First-principles data

We ran r²SCAN on hcp Ru(10-12) with a flat, clean surface (cut with its top layer 0.53 Å above the next, primitive surface cell) (remark: not checked against measurements) and found that its fraction of electrons reflected into another band is 0.53.
When an O atom (neighbours Ga at 1.83 Å (which has 4 O), In at 2.15 Å (4 O), In at 2.22 Å (6 O), In at 2.31 Å (5 O); 2.43 Å from the defect) at an O vacancy (charge +1; the missing O was bonded to 2 In, 1 Ga and 1 Zn; nearest metals In at 1.9 Å, Zn at 2.3 Å, In at 2.8 Å, Ga at 3.3 Å and Ga at 3.4 Å) in InGaZnO4 (amorphous, quench rate = 270 K/ps) is calculated with LAK on r2SCAN geometries (remark: not checked against measurements; a learned potential made the glass; it may ionize in a larger cell; this form is never the stable one in HSE06), the isotropic ¹⁷O hyperfine coupling is -92.0 MHz, the principal ¹⁷O hyperfine value (smallest in size) is -79.0 MHz, the principal ¹⁷O hyperfine value (middle in size) is -80.0 MHz and the principal ¹⁷O hyperfine value (largest in size) is -118 MHz.
We ran CCSD(T)//ωB97X-D3(BJ) on the gas-phase dissociative ionization e⁻ + GeH2(py) → GeH(py) + H⁺ + 2 e⁻ (py: pyridine) (remark: not checked against measurements) and found that its thermochemical threshold energy at 0 K is 16.52 eV.
When the Pt(001)/P4mm-BaTiO3(001)/Pt(001) junction in short circuit (17 cation planes thick, ending in BaO, fcc Pt strained to fit the film, abrupt single-domain model) is calculated with PBEsol with a finer k-mesh on r2SCAN+rVV10 geometries (remark: the same calculation in r2SCAN+rVV10 missed its lab check; includes any change in the interface's bonding), the change in the electron barrier on polarization switching (pointing away from the electrode minus toward it) is -0.44 eV.
We ran r²SCAN on wurtzite AlN doped with 8.33% La on the cation sites, with the dopants aligned in continuous columns along the c axis (σ = 0, Al44La4N48 cell, uniform +P → layered hexagonal → −P switching) (remark: not checked against measurements) and found that its switching barrier is 313.4 meV per formula unit, its energy of the reversed state relative to the start, with the dopants left in place is 0.0 meV per formula unit and its spontaneous polarization (half the charge switched along c) is 129.6 μC/cm².
When the reaction Si-N + H2 → Si-H + H-N of one molecule with one Si-N bond in amorphous SiOCN with 11% H (modelled as Si40O40N18C10H14) (at one 1.73 Å bond picked as typical, with the attacked Si bonded to 2 O, 1 N and 1 C, and the leaving N to 3 Si at angles of 116° and 118° to the bond) is calculated with transition-state theory on r2SCAN+rVV10 (remark: not checked against measurements; the glass is a bond-switching model; the attacked bond doesn't fully break; no tunnelling or back reaction), the log10 of the prefactor in s⁻¹ (including the zero-point term, 25 °C) is 8.8, the log10 of the rate constant in s⁻¹ (once the molecule is beside the bond, 400 °C) is -11.8, the log10 of the rate per bond in s⁻¹ (in equilibrium with the gas at 1 bar, 400 °C) is -13.9, the log10 of the prefactor in s⁻¹ (including the zero-point term, 400 °C) is 9.0, the log10 of the rate constant in s⁻¹ (once the molecule is beside the bond, 900 °C) is -3.1 and the log10 of the rate per bond in s⁻¹ (in equilibrium with the gas at 1 bar, 900 °C) is -5.3.
When the reaction PCl3 → PCl2* + Cl* on amorphous Al2O3 with 7.2 OH per nm² (1.11 nm² cell) is calculated with optB88-vdW//r2SCAN+rVV10 (remark: not checked against measurements; one patch of a glass that a learned potential made; other bonds change too; the slab has a lower form), the reaction energy (from the separated reactants to the adsorbed products, with the surface annealed) is -1.01 eV.
We ran scalar-relativistic PBE0 on an isolated system of one neutral cesium atom and one neutral gold atom (head-on approach along the lowest potential curve found, at the stated c.m. energy) (remark: not checked against measurements) and found that its distance of closest approach (at 1 eV) is 2.134 Å, its distance of closest approach (at 3 eV) is 2.018 Å, its distance of closest approach (at 10 eV) is 1.807 Å, its distance of closest approach (at 30 eV) is 1.566 Å, its distance of closest approach (at 100 eV) is 1.285 Å and its distance of closest approach (at 300 eV) is 1.038 Å.
When 1L-SnS (SnS-type) (+2% biaxial strain, nonpolar reference structure in the polar cell) is calculated with r²SCAN (remark: not checked against measurements), the energy relative to the polar form is 310.23 meV per 4-atom cell.
When the Ge–vacancy complex (Ge_Ga–V_N) in gallium nitride (GaN) (charge state 0) is calculated with r²SCAN (remark: the vacancy's electrons may be shared out unevenly), the Bader charge of Ga (mean over 3 atoms 2.4 Å from the defect's centre) is 1.22 e, the Bader charge of N (mean over 3 atoms 2.5 Å from the defect's centre) is -1.60 e, the Bader charge of N (mean over 5 atoms 3.2 Å from the defect's centre) is -1.59 e, the Bader charge of N (one atom 3.3 Å from the defect's centre) is -1.59 e and the Bader charge of Ga (mean over 3 atoms 3.3 Å from the defect's centre) is 1.61 e.
When the gas-phase reaction PCl3 + NH3 → PCl2(NH2) + HCl is calculated with PBE0-D3(BJ) (remark: not checked against measurements), the reaction enthalpy at 298 K is -0.2 kJ/mol and the reaction entropy at 298 K and 1 bar is 9 J/(mol K).
When an unsupported Ø 0.44 nm nanowire with [110] axial orientation, made of rhodium silicide (RhSi) (space group P213) (wire stoichiometry Rh4Si4, 8 atoms in the 1D unit cell, temperature 300 K, axial current flow) is calculated with RPBE on rescaled r2SCAN geometries (remark: not checked against measurements; partly reconstructed from the ideal cut), the ballistic conductance (Fermi level shifted by -0.2 eV) is 1.09 G₀, the ballistic conductance (Fermi level shifted by -0.1 eV) is 1.26 G₀, the ballistic conductance (Fermi level shifted by +0.1 eV) is 1.00 G₀ and the ballistic conductance (Fermi level shifted by +0.2 eV) is 0.987 G₀.
When the gas-phase reaction Sr(C5Me5)2 → Sr(C5Me5) + C5Me5 is calculated with r2SCAN-D4//PBE0-D3(BJ) (remark: not checked against measurements), the bond dissociation enthalpy at 298 K is 300.3 kJ/mol.
When O_i in an m-HfO2(001) stack with TiN(111) electrodes on both sides (3.5 Å into the electrode, measured from interface 1, 6.3×10¹³/cm²) is calculated with HSE (remark: one site in one model; the defect moves or rebonds away from this site; only metastable here; far spins add noise; not checked against measurements), the formation energy at the electrode's Fermi level (against O2 molecules) is 0.18 eV.
We ran ωB97M-V//ωB97X-D3(BJ) on gas-phase SiH4 activation by Rh(acac) leading to the oxidative addition product RhH(SiH3)(acac) (acac: acetylacetonate) (remark: this method missed its lab check on transition metals' reaction enthalpies; a ground state's spin is unsure; the bond is only partly broken in the product) and found that its reaction enthalpy at 298 K is -180.1 kJ/mol, its Gibbs energy of reaction at 100 °C and 1 bar is -118.5 kJ/mol, its Gibbs energy of reaction at 200 °C and 1 bar is -101.8 kJ/mol, its Gibbs energy of reaction at 300 °C and 1 bar is -85.3 kJ/mol and its Gibbs energy of reaction at 400 °C and 1 bar is -69.0 kJ/mol.
When a slab model of the monoclinic Hf0.5Zr0.5O2 (-111) surface (P21/c, free-standing, 2 cation layers) (Hf and Zr occupying alternate planes, relaxed in-plane cell vectors, as-cleaved areas used, adsorbate-free) is calculated with r2SCAN+rVV10 (remark: not checked against measurements; the k-mesh can miss a band edge), the ionisation energy (face with the higher vacuum level) is 7.28 eV, the ionisation energy (face with the lower vacuum level) is 7.16 eV, the electron affinity (face with the higher vacuum level) is 2.67 eV, the electron affinity (face with the lower vacuum level) is 2.54 eV and the calculated band gap (counting any surface states) is 4.62 eV.
We ran rev-vdW-DF2 on CF4(a) → CF3(a) + F(a) on the Rh(111) facet (remark: not checked against measurements) and found that its reaction energy (each species adsorbed separately) is -0.13 eV.
When gaseous Zn(OMe)⁻ (singlet, anion of: methoxozinc) is calculated with ωB97X-D3(BJ), the Hirshfeld charge on the Zn atom is -0.38 e and the Hirshfeld charge on the methoxo ligand is -0.62 e.
We ran r2SCAN+rVV10 on ZrO2:Mg (Pca2₁, 3.12% cation-site substitution, 1.56% of O sites vacant for charge balance) ((001) film, -1% epitaxial strain, one Zr31MgO63 SQS supercell) and found that its effective coordination number of Mg is 5.6, its mean bond length of Mg is 2.105 Å, its effective coordination number of Zr is 6.7, its mean bond length of Zr is 2.135 Å, its effective coordination number of O is 3.4 and its mean bond length of O is 2.134 Å.
When the gas-phase reaction Ge(NMe2)2 → Ge(NMe2) + NMe2 is calculated with r2SCAN-D4//PBE0-D3(BJ) (remark: not checked against measurements), the bond dissociation enthalpy at 298 K is 263.9 kJ/mol.
We ran GGA-PBEsol on interstitial N at the coincidence interface of Si-terminated CoSi2(111) with N-terminated wurtzite AlN(000-1) (1.10 nm² of interface per solute atom, surface cell ratio 9:13, relative rotation 13.9°, residual AlN strain 0.7% / 0.7%) (remark: the same calculation in r2SCAN missed its lab check; an idealized interface, with no sites tried inside the AlN; the conductor would break within itself first; includes a transfer of charge that parted faces wouldn't have) and found that its Rice-Wang change in the work of separation per solute atom (negative if embrittling) (solute on the AlN fracture surface) is -0.27 eV.
We ran binary-encounter-Bethe (BEB) theory on Hartree-Fock orbitals with an ωB97M-V threshold on gaseous AlMe(vinyl) (name: methyl(vinyl)aluminium) (remark: not checked against measurements) and found that its total electron-impact ionization cross section at 8 eV is 0.274 Å², its total electron-impact ionization cross section at 10 eV is 0.756 Å², its total electron-impact ionization cross section at 12 eV is 1.53 Å², its total electron-impact ionization cross section at 15 eV is 2.91 Å², its total electron-impact ionization cross section at 20 eV is 5.54 Å² and its total electron-impact ionization cross section at 30 eV is 8.96 Å².
When the reaction SiHCl3(g) → SiCl3* + H* (dissociative adsorption) at the two atoms of the upper terrace's last dimer (bare Si and bare Si) on clean Si(001)-(2×1) terraces separated by rebonded SB steps (in-plane supercell area 4.73 nm²) is calculated with RPBE//r2SCAN+rVV10 (remark: r2SCAN+rVV10 missed its lab check on barriers; the steps were kept buckled, though a level form with spins is lower in some methods), the activation barrier (from the adsorbed state) is 0.37 eV, the transition-state energy (relative to the separated reactants) is 0.55 eV, the reverse barrier is 2.12 eV and the overall barrier (largest rise from any state to a later one) is 0.55 eV.
When the reaction [C5H7O2]* + MoCp2H2 → H* + [C5H7O2]MoH(C5H5)2 (MoCp2H2 = bis(cyclopentadienyl)dihydridomolybdenum) at a full inhibitor layer of acetylacetone (enol) (bound by Hacac + NH2* → C5H7O2* + NH3; 3.4 per nm²) on non-crystalline Si3N4 with 4.3 surface NH2 and 4.3 surface NH per square nanometer (in-plane cell area 1.16 nm²) is calculated with r2SCAN+rVV10 (remark: not checked against measurements; a structure isn't fully relaxed; from a constrained structure, not a true saddle; its edge-sharing tetrahedra may be unusually reactive; one patch of a glass that a learned potential made; the slab has a lower form), the transition-state energy (relative to the separated reactants) is 5.70 eV and the activation barrier (from the adsorbed state) is 6.38 eV.
When the gas-phase dissociative electron attachment e⁻ + TaCl4(OSiMe3) → TaCl4 + OSiMe3⁻ is calculated with r2SCAN-D4//ωB97X-D3(BJ) (remark: not checked against measurements), the thermochemical threshold energy at 0 K is 2.08 eV.
When the gas-phase dissociative electron attachment e⁻ + F3NO → NF3⁻ (much stretched) + O is calculated with B2GP-PLYP-D3(BJ)//ωB97X-D3(BJ) (remark: not checked against measurements), the thermochemical threshold energy at 0 K is 1.46 eV.
We ran GGA-PBEsol on half-Heusler MgCuBi (space group F-43m) (crystal structure from r2SCAN) and found that its ballistic conductance per area (across the (001) plane) is 0.270 ×10¹⁵ S/m², its ballistic conductance per area (across the (110) plane) is 0.274 ×10¹⁵ S/m² and its ballistic conductance per area (across the (111) plane) is 0.282 ×10¹⁵ S/m².
When the gas-phase reaction Hf(OH)2 → Hf(OH) + OH is calculated with a collision-limit estimate on ωB97M-V//PBE0-D3(BJ) (remark: not checked against measurements; spin-orbit coupling is treated only roughly), the log10 of an upper bound on the high-pressure rate constant in s⁻¹ (200 °C) is -43.4, the log10 of an upper bound on the high-pressure rate constant in s⁻¹ (300 °C) is -32.8 and the log10 of an upper bound on the high-pressure rate constant in s⁻¹ (400 °C) is -25.3.
We ran r2SCAN on HSE06 geometries on a Ni-for-Ga substitution in β-Ga2O3 (charge -1, spin 1, on the Ga site with 6 O at a mean 2.00 Å, about Cs symmetry, nucleus: O with 2 Ga at 1.80 to 1.90 Å and 1 Ni at 2.03 Å, 2.03 Å from the atom with the most spin, mean of 2 alike) and found that its quadrupole coupling eQVzz/h of ¹⁷O is 4.54 MHz and its net spin on the atom (in its Voronoi cell) is 0.051 electrons.
We ran binary-encounter-Bethe (BEB) theory on Hartree-Fock orbitals with an ωB97M-V threshold on gaseous WO2(NMe2)2 (name: bis(dimethylamido)dioxotungsten) (remark: not checked against measurements; Hartree-Fock's electronic state may differ from DFT's) and found that its electron-impact ionization rate coefficient (Maxwellian electrons, kT = 2 eV) is 4.1e-16 m³/s, its electron-impact ionization rate coefficient (Maxwellian electrons, kT = 3 eV) is 3.2e-15 m³/s, its electron-impact ionization rate coefficient (Maxwellian electrons, kT = 5 eV) is 2.2e-14 m³/s and its electron-impact ionization rate coefficient (Maxwellian electrons, kT = 10 eV) is 1.3e-13 m³/s.
We ran r2SCAN+rVV10 on the reaction O-H* + MoCl5 → O-MoCl4* + HCl on model native oxide of W: a-WO3, 4.1 OH nm⁻² (in-plane cell area 1.46 nm²) (remark: not checked against measurements; one patch of a glass that a learned potential made) and found that its reaction energy (from the separated reactants to the adsorbed products) is -0.21 eV, its reaction energy (from the separated reactants to the separated products) is 0.18 eV, its reaction energy (from the separated reactants to the separated products, with the surface annealed) is 0.08 eV and its desorption energy of the gaseous product is 0.39 eV.
We ran PBE0-D3(BJ)//ωB97X-D3(BJ) on the gas-phase dissociative electron attachment e⁻ + HfCp(OMe) → Hf(OMe) + Cp⁻ (remark: not checked against measurements) and found that its thermochemical threshold energy at 0 K is 2.56 eV.